DFT results

Calculations on tetragonal BiRh2Zr2Sb (#115) with HSE06 (remark: doubtful: it includes the strain energy of another functional's geometry) yield an energy of mixing from ZrRhSb and ZrRhBi in the F-43m structure of 2.150 meV/atom.
Calculations on cubic Bi3Rh4Zr4Sb (#215) with SCAN (remark: doubtful: it includes the strain energy of another functional's geometry) yield an energy of mixing from ZrRhSb and ZrRhBi in the F-43m structure of 1.146 meV/atom.